## clean, distorted cubic TaN(100) surface, surface Ta atom (bonded to 5 N, and to Si of the adsorbate; 0.6 Å below the adsorbate-free surface's top heavy atom) beside reacted SiMe3(NHSiMe3) (split into C3H10NSi (on Ta) and C3H9Si (on Ta)), at a coverage of 0.65/nm²
r2SCAN ΔSCF on r2SCAN+rVV10 geometries results
remark: its lab check passed, but had no case like this; the thin slab distorts; the surface is metastable, as it has a lower form; the slab is probably too thin, so it may be 0.4 eV off; other products may be lower
ΔBE(Ta 4f7/2) vs. the substrate peak: -0.35 eV
Ta 4f7/2 core-level shift excluding final-state screening, relative to the same line of the substrate: -0.44 eV
final-state (screening) contribution to the Ta 4f7/2 binding energy shift from the substrate line: 0.09 eV